First-principles data

Task: estimate the r2SCAN result for the (01-11) surface of Ta4Nb2W3 (space group P-3m1).
Answer: E_vac − EF 3.7 eV

Task: estimate the r2SCAN result for Zr3TiTa8N16 (space group Amm2) (no spin).
Answer: theoretical density 10.73 g cm⁻³, cohesion energy 7.19 eV per atom and density of states at the Fermi energy 0.288 per eV per atom

Task: estimate the r2SCAN result for the (01-15) surface of Hf4CN3 (space group R-3m).
Answer: surface energy γ 2.0 J m⁻²

Q: What does r2SCAN give for MnCo7 (space group Im-3m)?
A: The bulk modulus B is 192 GPa.

Task: estimate the HSE06 with spin-orbit coupling where it matters, averaged at 300 K, over all directions result for Zn2SnSiP4 (space group I-4).
Answer: ⟨mh*⟩ (HSE06) 0.56 mₑ

Task: estimate the r2SCAN, against HSE06's band edges result for bromine at an interstitial site in alpha-strontium metasilicate.
Answer: donor ionisation energy (EC − ED) 4.97 eV, acceptor level above the VBM 2.01 eV and ionization energy of the deepest defect level, measured from the nearer band edge 2.01 eV

Task: estimate the r2SCAN+rVV10 result for the (311) surface of Zr4Zn2N (space group Fd-3m).
Answer: surface energy γ 2.2 J m⁻²

Q: What does r2SCAN give for the (100) surface of rock-salt niobium monocarbide (space group Fm-3m) (remark: on (100), O next to Nb, H to C and Nb)?
A: The activation barrier Ea for H2O(ads) dissociation calculated with the r2SCAN functional is 0.67 eV, the energy barrier for dissociating gaseous H2O on the surface (r²SCAN) is 0.10 eV and the transition-state (TS) energy for H2O splitting at the r2SCAN level is 0.097 eV.

Q: What does PBEsol give for C54-titanium disilicide?
A: The theoretical density is 4.18 g cm⁻³, the E_hull (compound itself excluded from the hull) is -102 meV atom⁻¹ and the density of states at the Fermi energy is 0.37 per eV per atom.
As measured, it has a density of 4.1 g/cm³.

Q: What does r2SCAN give for Li4Pr3Sn4 (space group Immm)?
A: The volume per atom is 24 Å3/atom.

Task: estimate the r2SCAN result for HfZrN (space group Pmn21).
Answer: ΔHf -1.4 eV per atom

Q: What does RPBE give for the (001) surface of HfGeSe (space group P4/nmm) (slab: large)?
A: The O adsorption energy (RPBE) is 0.94 eV, the adsorption energy of OH calculated with the RPBE functional is -0.03 eV and the RPBE adsorption energy difference ΔE_O − ΔE_OH is 0.97 eV.

Task: estimate the r2SCAN result for the (110) surface of Sr2Pd6Ge (space group C2/m).
Answer: E_vac − EF 2.9 eV

Task: estimate the HSE06 result for Hf2ZrN4 (space group Cmcm).
Answer: p-type Fermi surface complexity factor calculated with the HSE06 hybrid functional 1.8, mh* in the lightest direction (HSE06) 0.36 mₑ, largest principal hole effective mass (HSE06) 3.87 mₑ, minimum vertical separation between the two highest valence bands near the VBM (HSE06) 0.27 eV, assured hole Fermi surface complexity factor (HSE06) 1.8 and assured hole density-of-states effective mass (HSE06) 1.28 mₑ

Q: What does r2SCAN+rVV10 give for YRe2SiC (space group Cmcm)?
A: The net spin moment is 0.0 μ_B/atom.

Q: What does LDA give for HfTa3Si2 (space group Fmm2) (compare: mixture)?
A: The V_LDA is 15.95 Å3/atom and the E_f (LDA) is -0.633 eV per atom.